Simulation summary

At the DFT-r2SCAN level, an O vacancy near the interface of SiO2 on the polar faces of 4H-SiC (model 4) (5.1 Å into the amorphous SiO2 from interface 1, the Si face, (0001), of 4H-SiC against SiO2, total charge 0, reaction: Si-Si + a free H atom → Si• + H-Si, or a bridge of H) (remark: one path at one site in one model; may include a change elsewhere in the stack; the start is hardly a minimum; not checked against measurements) shows a forward activation energy of 0.03 eV and a ΔE_rxn of -2.36 eV.

At the ωB97M-V/SMD//B3LYP-D4 level, the aqueous cleavage of the Mo-O bond of MoO2(OH)-OMoO2OH (a cluster model of MoO3) by HF (1 further explicit water, etchant at 1 mol/L, a path on which the metal first binds the new group) (remark: this method missed its lab check; includes the metal's uptake of water; the metal may hold too few waters; forms with a further bridge, which can be much lower, were left out) shows a complexation free energy at 25 °C (reactant complex minus separated reactants) of 20.5 kJ/mol, a Gibbs energy of activation for TS1 measured from the separated reactants (Mo-F formation and H transfer, 25 °C) of 28.2 kJ/mol, an intermediate free energy referenced to the free reactants (bond not yet broken, entering group other than water bonded to the metal, 25 °C) of -20.8 kJ/mol and a Gibbs energy ΔG of the post-reactive complex relative to the reactants at infinite separation (25 °C) of 25.1 kJ/mol.

At the r²SCAN on HSE06 geometries level, the F_O–F_O complex in ferroelectric orthorhombic hafnium oxide (charge +1, spin 1/2, on the O site with 3 Hf at a mean 2.10 Å and the O site with 3 Hf at a mean 2.10 Å, about C1 symmetry, nucleus: F with 3 Hf at 2.14 to 2.31 Å, part of the defect, 2.31 Å from the atom with the most spin) (remark: this charge is never the stable one; the electron may be partly the host's own; in a test radical the isotropic part was over 25% off the all-electron value) shows an isotropic part of the fluorine-19 hyperfine coupling of 190 MHz and a ¹⁹F dipolar hyperfine coupling T (A∥ = A_iso + 2T) of 34.8 MHz.

At the transition-state theory with Eckart tunneling on PW6B95-D3(BJ)//ωB97X-D3(BJ) level, the gas-phase reaction Si(CH3)3(NHSi(CH3)3) + Si(NH2)(OSiH3)3 → Si(CH3)3(NH2) + Si(CH3)3(NHSi(OSiH3)3) (second reactant: a molecular model of an amino group on oxide; surface modeled: silicon oxynitride) (remark: not checked against measurements) shows a log₁₀ of the rate coefficient in cm³ molecule⁻¹ s⁻¹ at 100 °C in the high-pressure limit of -32.5, a log₁₀ of the rate coefficient in cm³ molecule⁻¹ s⁻¹ at 200 °C in the high-pressure limit of -29.9, a log₁₀ of the rate coefficient in cm³ molecule⁻¹ s⁻¹ at 300 °C in the high-pressure limit of -28.2 and a log₁₀ of the rate coefficient in cm³ molecule⁻¹ s⁻¹ at 400 °C in the high-pressure limit of -26.9.

According to DFT-HSE06, the Zr_Si–F_O complex in alpha-quartz silica (q = 0, S = 1/2, approximately C1 symmetry) (remark: this charge is never the stable one) has a spin population summed over all F atoms of 0.10 electrons, a spin population summed over all O atoms of 0.23 electrons, a spin population summed over all Si atoms of 0.18 electrons and a spin population summed over all Zr atoms of 0.48 electrons.

At the HSE06 ΔSCF on r²SCAN geometries level, the Sn_In–Be_In complex in zincblende indium phosphide (charge 0, atom: P with 1 Be at 2.30 Å, 1 Sn at 2.54 Å and 2 In at 2.60 Å, 2.3 Å from the defect) (remark: such values missed their lab check, which had only other elements; one k-point can split like atoms by about 0.3 eV) shows a binding-energy shift of the P 2p photoemission peak from its position in the defect-free material of 0.26 eV.

At the RPBE level, a single W adatom on Ru(0001) with Pd in a quarter of its top layer (remark: the same calculation in r2SCAN+rVV10 missed its lab check on metal adatoms; the added element's arrangement is assumed) shows an energy change on adsorbing an isolated atom on the surface (negative if bound) of -6.417 eV.

According to transition-state theory on PBEsol, an isolated Bi adatom at the A-type step (square microfacet) of Hf(0001) (remark: the same calculation in r2SCAN+rVV10 missed its lab check on barriers; only a scale, as the barrier is under 3 kT) has an adatom jump rate per path on the terrace at 100 °C of 6.5e+10 s⁻¹, an adatom jump rate per path on the terrace at 250 °C of 1.4e+11 s⁻¹ and an adatom jump rate per path on the terrace at 400 °C of 2.2e+11 s⁻¹.

At the DFT-HSE06 level, the N_O–Ga_Hf complex in ordered Hf0.5Zr0.5O2 in Pc (polar orthorhombic phase, Hf and Zr in alternate (001) planes, charge +1, spin 1/2, on the O site with 2 Hf and 1 Zr at a mean 2.11 Å, about C1 symmetry, nucleus: N with 1 O at 1.38 Å, 1 Ga at 1.92 Å and 1 Zr at 2.40 Å, part of the defect and with the most spin) shows a nitrogen-14 hyperfine interaction tensor eigenvalue closest to zero of -3.78 MHz, an intermediate-magnitude principal value of the ¹⁴N hyperfine tensor of -6.82 MHz, an A(¹⁴N) principal value (largest in magnitude) of 119 MHz and a core-polarization contribution to the ¹⁴N isotropic hyperfine coupling constant of -41.9 MHz.

According to rev-vdW-DF2//r²SCAN+rVV10, the reaction N-Zr(NMe2)3* + N2H4 → N-Zr(NMe2)2(NHNH2)* + HNMe2 (co-reactant's ligand exchange; following N-H* + Zr(NMe2)4 → N-Zr(NMe2)3* + HNMe2; the grafted Zr is bonded to one NH and one NH2 of the surface) on β-Si3N4(0001) surface with 6.0 NH2/nm² and 6.0 NH/nm² (1.50 nm² surface cell) (remark: not checked against measurements) has an energy of reaction ΔE_r (reactants and products both separated) of -0.14 eV, an overall reaction energy at the most favourable site found (isolated reactants → isolated products) of -0.35 eV, a reaction energy ΔE from non-interacting reactants to adsorbed products, desorption not included of -0.21 eV and an energy change on desorption of the product molecule (adsorbed → gas) of 0.07 eV.

According to r²SCAN+rVV10, the reaction O-H* + V(NMe2)4 → O-V(NMe2)3* + HNMe2 (first ligand exchange) on OH-terminated α-Al2O3(0001) with a bridging-OH coverage of 15.3 per nm² (surface cell area 1.37 nm²) has a Bader atomic charge Q(H) of the reacting atom in the transition-state structure of 0.50 e, a Bader atomic charge Q(V) of the reacting atom in the transition-state structure of 1.89 e and a Bader atomic charge Q(N) of the reacting atom in the transition-state structure of -1.16 e.

At the PW6B95-D3(BJ)//ωB97X-D3(BJ) level, the gas-phase ligand exchange Ru(MeCp)2 + AlCl3 → Ru(MeCp)Cl + Al(MeCp)Cl2 (remark: not checked against measurements) shows a 298 K reaction enthalpy of 229.6 kJ/mol.